Calculated properties

Crystal  System  Functional  Remark  Result
bare 4H-SiC(11-20)  surface C atom (bonded to 3 Si; level with the surface's top heavy atom; one of 8 alike)  PBEsol ΔSCF on r2SCAN+rVV10 geometries  -  E_B(C 1s) (E_vac = 0, calibrated to one experimental line) 287.56 eV; C 1s BE shift from the substrate signal -0.54 eV
amorphous SiO2 with a surface OH density of 4.1 nm⁻²  C atom (in a molecule with no bond to the surface; bonded to 2 H and 2 C; one of 2 alike) of intact adsorbed trimethyl(pyrrolidino)silane, coverage = 0.69/nm2  PBEsol ΔSCF on r2SCAN+rVV10 geometries  its lab check passed, but had no case like this; one small patch, and a learned potential made the glass; the surface is metastable, as it has a lower form; at best metastable, as a reacted form is lower  BE(C 1s) relative to E_vac of the surface prior to adsorption (single-line experimental calibration) 290.16 eV
adsorbate-free (100) surface of Si0.5Ge0.5 with p(2×2)-ordered tilted dimers  C atom (in C2H6Al; bonded to 3 H and Al, and to Si of the surface) of reacted AlMe3 (split into C2H6Al (on Ge and Si) and CH3 (on Si)), coverage = 0.82/nm2  PBEsol ΔSCF on r2SCAN+rVV10 geometries  its lab check passed, but had no case like this; one random arrangement of the alloy; other products may be lower  BE(C 1s) relative to E_vac of the surface prior to adsorption (single-line experimental calibration) 289.90 eV
bare (010) surface of NiSi (space group Pnma, b < a and b < c)  C atom (bonded to H and 2 C, and to Si of the surface) of intact adsorbed MgCp2, coverage = 0.89/nm2  r2SCAN ΔSCF on r2SCAN+rVV10 geometries  its lab check passed, but had no case like this; the thin slab distorts; the surface is metastable, as it has a lower form; partly dissociated, with a bond stretched by over 18%; at best metastable, as a reacted form is lower  E_B(C 1s) (E_F = 0, calibrated to one experimental line) 284.37 eV
amorphous Al2O3 with a surface OH density of 7.2 nm⁻²  C atom (bonded to 3 H and Al) of intact adsorbed AlMeCl2, coverage = 0.90/nm2  r2SCAN ΔSCF on r2SCAN+rVV10 geometries  its lab check passed, but had no case like this; one small patch, and a learned potential made the glass; the surface is metastable, as it has a lower form  BE(C 1s) relative to E_vac of the surface prior to adsorption (single-line experimental calibration) 288.73 eV
gaseous acetylacetone (enol) (Hacac)  C atom (bonded to 3 H and C; C-C 1.49 Å), gas phase, single molecule  HSE06 ΔSCF on r2SCAN+rVV10 geometries  -  E_B(C 1s) (E_vac = 0, calibrated to one experimental line) 291.24 eV; C 1s BE shift from C with 4 bonded H neighbors in CH4 vapor 0.40 eV
gaseous 2,2,6,6-tetramethyl-3,5-heptanedione (enol) (Hthd)  C atom (bonded to 3 H and C; C-C 1.53 Å), gas phase, single molecule  r2SCAN ΔSCF on r2SCAN+rVV10 geometries  -  E_B(C 1s) (E_vac = 0, calibrated to one experimental line) 290.15 eV; C 1s BE shift from C with 4 bonded H neighbors in CH4 vapor -0.69 eV; initial-state component of the C 1s binding energy shift with respect to C coordinated by 4 H atoms in gaseous CH4 0.13 eV; electronic relaxation part of the carbon 1s XPS shift, referenced to C attached to 4 H in CH4 vapour -0.82 eV
Si(100)-(2×1), with one OH and one H on each dimer, and every OH on the same side of the row  C atom (bonded to 3 H and C; one of 2 alike) of intact adsorbed AlMe2(OiPr), coverage 0.85 per nm²  PBEsol ΔSCF on r2SCAN+rVV10 geometries  its lab check passed, but had no case like this  BE(C 1s) relative to E_vac of the surface prior to adsorption (single-line experimental calibration) 288.98 eV
pristine Ru(0001)  C atom (bonded to O and W, and to 2 Ru of the surface) of intact adsorbed W(CO)6, coverage = 0.99/nm2  r2SCAN ΔSCF on r2SCAN+rVV10 geometries  its lab check passed, but had no case like this; at best metastable, as a reacted form is lower  E_B(C 1s) (E_F = 0, calibrated to one experimental line) 285.40 eV
surface-hydroxylated m-HfO2(001) (7.6 OH_br/nm²)  C atom (in C5H7O2; bonded to O and 2 C; one of 2 alike) of reacted acetylacetone (enol) (split into C5H7O2 (on Hf) and H (on O)), coverage = 0.95/nm2  HSE06 ΔSCF on r2SCAN+rVV10 geometries  its lab check passed, but had no case like this; other products may be lower  BE(C 1s) relative to E_vac of the surface prior to adsorption (single-line experimental calibration) 292.09 eV
bare C54-TiSi2(001)  C atom (bonded to 3 H and Si; one of 3 alike) of intact adsorbed SiMe3(NMe2), coverage 0.64 per nm²  r2SCAN ΔSCF on r2SCAN+rVV10 geometries  its lab check passed, but had no case like this; the thin slab distorts; the surface is metastable, as it has a lower form; a bond of the surface opens; the hole is probably overscreened in this small cell; a charge-transfer final state, so the main line may lie higher  E_B(C 1s) (E_F = 0, calibrated to one experimental line) 285.59 eV
TiN(111) with a complete O monolayer at the would-be N positions and 1/3 ML of H bound to O  C atom (in C6H19N2Si, which has no bond to the surface; bonded to 3 H and N; C-N 1.46 Å) of reacted SiMe2(NMe2)2 (turned into C6H19N2Si (with H from the slab, with no bond to the surface)), coverage = 1.08/nm2  RPBE ΔSCF on r2SCAN+rVV10 geometries  its lab check passed, but had no case like this; an idealized termination; other products may be lower; the hole is probably overscreened in this small cell; a charge-transfer final state, so the main line may lie higher  E_B(C 1s) (E_F = 0, calibrated to one experimental line) 287.00 eV
gaseous 1-methylcyclopentadiene (MeCpH)  C atom (bonded to H and 2 C; C-C 1.35 to 1.50 Å), gas phase, single molecule  PBEsol ΔSCF on r2SCAN+rVV10 geometries  -  E_B(C 1s) (E_vac = 0, calibrated to one experimental line) 289.85 eV; C 1s BE shift from C with 4 bonded H neighbors in CH4 vapor -0.99 eV
pristine Ir(111)  C atom (bonded to H, 2 C and Zr; one of 5 alike) of intact adsorbed ZrCp(NMe2)3, coverage = 0.98/nm2  PBEsol ΔSCF on r2SCAN+rVV10 geometries  its lab check passed, but had no case like this; at best metastable, as a reacted form is lower; the hole is probably overscreened in this small cell; a charge-transfer final state, so the main line may lie higher  E_B(C 1s) (E_F = 0, calibrated to one experimental line) 285.01 eV
a-HfO2 and a-SiO2 between two TiN(001) electrodes (+1.7 O/nm²)  added C atom (bonded to 1 Ti at 1.87 Å and 2 Hf at 2.00 to 2.08 Å; 2.1 Å into the amorphous HfO2 from the electrode's outer plane) at C on O's site (2.1 Å into the amorphous HfO2 from the electrode's outer plane) in a stack  LAK ΔSCF on r2SCAN geometries  atoms' shifts narrowly missed their lab check; one small model of the interface; includes a wider rearrangement of the stack; the oxide's binding energies are probably too high  E_B(C 1s) relative to E_F, calibrated to one measured peak 280.52 eV
pristine Rh(111)  C atom (bonded to H, O and 2 C) of intact adsorbed AlMe2(OiPr), coverage = 1.01/nm2  PBEsol ΔSCF on r2SCAN+rVV10 geometries  its lab check passed, but had no case like this; partly dissociated, with a bond stretched by over 18%; at best metastable, as a reacted form is lower  E_B(C 1s) (E_F = 0, calibrated to one experimental line) 285.87 eV
clean RuAl(110) surface  C atom (in C6H15O3Si; bonded to 2 H, O and C; one of 3 alike) of reacted Si(OEt)4 (split into C6H15O3Si (on Al and Ru) and C2H5O (on Al and Ru)), coverage = 1.00/nm2  RPBE ΔSCF on r2SCAN+rVV10 geometries  its lab check passed, but had no case like this; other products may be lower  E_B(C 1s) (E_F = 0, calibrated to one experimental line) 286.59 eV
NH2/H-terminated AlN(10-10) (one NH2 on each top-layer Al, one H on each top-layer N)  C atom (in C6H18HfN3; bonded to 3 H and N; one of 6 alike) of the adsorbed product of the step N-H* + Hf(NMe2)4 → N-Hf(NMe2)3* + HNMe2, coverage = 1.08/nm2  r2SCAN ΔSCF on r2SCAN+rVV10 geometries  its lab check passed, but had no case like this; the product may have lower forms  BE(C 1s) relative to E_vac of the surface prior to adsorption (single-line experimental calibration) 289.44 eV
gaseous butylamine (BuNH2)  C atom (bonded to 3 H and C), gas phase, single molecule  PBEsol ΔSCF on r2SCAN+rVV10 geometries  -  E_B(C 1s) (E_vac = 0, calibrated to one experimental line) 290.58 eV; C 1s BE shift from C with 4 bonded H neighbors in CH4 vapor -0.26 eV
bare NiAl(110)  C atom (bonded to 2 H and C, and to Ni of the surface; one of 2 alike) of intact adsorbed C2H4, coverage 1.08 per nm²  RPBE ΔSCF on r2SCAN+rVV10 geometries  its lab check passed, but had no case like this  E_B(C 1s) (E_F = 0, calibrated to one experimental line) 283.98 eV
pristine Mo(110)  C atom (in C2H5S; bonded to 3 H and C) of the adsorbed product of the step EtSH → SEt* + H* (EtSH dissociates at a bond to H), coverage = 0.89/nm2  PBEsol ΔSCF on r2SCAN+rVV10 geometries  its lab check passed, but had no case like this; the product may have lower forms  E_B(C 1s) (E_F = 0, calibrated to one experimental line) 285.09 eV
gaseous butane  C atom (bonded to 3 H and C; one of 2 alike), isolated molecule  r2SCAN ΔSCF on r2SCAN+rVV10 geometries  -  E_B(C 1s) (E_vac = 0, calibrated to one experimental line) 290.47 eV; C 1s BE shift from C with 4 bonded H neighbors in CH4 vapor -0.37 eV; initial-state component of the C 1s binding energy shift with respect to C coordinated by 4 H atoms in gaseous CH4 0.15 eV; electronic relaxation part of the carbon 1s XPS shift, referenced to C attached to 4 H in CH4 vapour -0.52 eV
bare m-ZrO2(-111) surface  C atom (in C5H7O2; bonded to H and 2 C) of reacted acetylacetone (enol) (split into C5H7O2 (on Zr) and H (on O)), coverage = 0.75/nm2  r2SCAN ΔSCF on r2SCAN+rVV10 geometries  its lab check passed, but had no case like this; other products may be lower  BE(C 1s) relative to E_vac of the surface prior to adsorption (single-line experimental calibration) 289.38 eV
gaseous ethylmethylamine (HNEtMe)  C atom (bonded to 3 H and C), gas phase, single molecule  HSE06 ΔSCF on r2SCAN+rVV10 geometries  -  E_B(C 1s) (E_vac = 0, calibrated to one experimental line) 290.60 eV; C 1s BE shift from C with 4 bonded H neighbors in CH4 vapor -0.24 eV
amorphous InGaZnO4 with a surface OH density of 6.9 nm⁻²  C atom (bonded to H, O and 2 C) of intact adsorbed AlMe2(OiPr), coverage = 0.86/nm2  r2SCAN ΔSCF on r2SCAN+rVV10 geometries  its lab check passed, but had no case like this; one small patch, and a learned potential made the glass; the surface is metastable, as it has a lower form; a bond of the surface opens  BE(C 1s) relative to E_vac of the surface prior to adsorption (single-line experimental calibration) 291.40 eV
bare cubic TaN(100), distorted  C atom (in C3H9Si; bonded to 3 H and Si; C-Si 1.89 Å; one of 2 alike) of reacted SiMe3Cl (split into C3H9Si (on Ta) and Cl (on Ta)), coverage 0.65 per nm²  r2SCAN ΔSCF on r2SCAN+rVV10 geometries  its lab check passed, but had no case like this; the thin slab distorts; the surface is metastable, as it has a lower form; the slab is probably too thin, so it may be 0.4 eV off; other products may be lower  E_B(C 1s) (E_F = 0, calibrated to one experimental line) 284.15 eV
gaseous pentacarbonyliron (Fe(CO)5)  C atom (bonded to O and Fe; the higher in binding energy of 2 such; one of 2 alike), gas phase, single molecule  RPBE ΔSCF on r2SCAN+rVV10 geometries  -  E_B(C 1s) (E_vac = 0, calibrated to one experimental line) 293.90 eV; C 1s BE shift from C with 4 bonded H neighbors in CH4 vapor 3.06 eV
gaseous 4-methylamino-3-penten-2-one (Hacnac)  C atom (bonded to 3 H and C; C-C 1.49 Å), gas phase, single molecule  PBEsol ΔSCF on r2SCAN+rVV10 geometries  -  E_B(C 1s) (E_vac = 0, calibrated to one experimental line) 291.10 eV; C 1s BE shift from C with 4 bonded H neighbors in CH4 vapor 0.26 eV
gaseous isopropanol (iPrOH)  C atom (bonded to 3 H and C; one of 2 alike), gas phase, single molecule  r2SCAN ΔSCF on r2SCAN+rVV10 geometries  -  E_B(C 1s) (E_vac = 0, calibrated to one experimental line) 290.56 eV; C 1s BE shift from C with 4 bonded H neighbors in CH4 vapor -0.28 eV; initial-state component of the C 1s binding energy shift with respect to C coordinated by 4 H atoms in gaseous CH4 0.18 eV; electronic relaxation part of the carbon 1s XPS shift, referenced to C attached to 4 H in CH4 vapour -0.46 eV
gaseous (hexafluoroacetylacetonato)(vinyltrimethylsilane)copper (Cu(hfac)(vtms))  C atom (bonded to O and 2 C; one of 2 alike), gas phase, single molecule  r2SCAN ΔSCF on r2SCAN+rVV10 geometries  its lab check passed, but lacked some of these elements  E_B(C 1s) (E_vac = 0, calibrated to one experimental line) 293.28 eV; C 1s BE shift from C with 4 bonded H neighbors in CH4 vapor 2.44 eV; initial-state component of the C 1s binding energy shift with respect to C coordinated by 4 H atoms in gaseous CH4 4.01 eV; electronic relaxation part of the carbon 1s XPS shift, referenced to C attached to 4 H in CH4 vapour -1.57 eV
bare CoSi2(111) slab whose topmost trilayer is Si–Co–Si  C atom (bonded to O and 2 C, and to Co of the surface) of intact adsorbed acetylacetone (enol), coverage = 0.91/nm2  RPBE ΔSCF on r2SCAN+rVV10 geometries  its lab check passed, but had no case like this  E_B(C 1s) (E_F = 0, calibrated to one experimental line) 285.35 eV
gaseous tert-butanol (tBuOH)  C atom (bonded to 3 H and C; one of 3 alike), gas phase, single molecule  HSE06 ΔSCF on r2SCAN+rVV10 geometries  -  E_B(C 1s) (E_vac = 0, calibrated to one experimental line) 290.54 eV; C 1s BE shift from C with 4 bonded H neighbors in CH4 vapor -0.30 eV